First-principles data

| formula | symmetry | system | functional | remark | result |
|---|---|---|---|---|---|
| Ca2Mn2O2SSe | P1 | - | hybrid DFT (HSE06) | - | lattice parameter a 5.883 angstrom; b lattice parameter 7.057 angstrom; length of lattice vector c 7.654 angstrom |
| La2BiO5 | C2 | neutral La vacancy (site 3 of 4), 32-atom cell, from the pure elements | DFT (r2SCAN) | doubtful: a reported test of magnetic order or of stability may not show what is said of it | formation enthalpy 12.08 eV |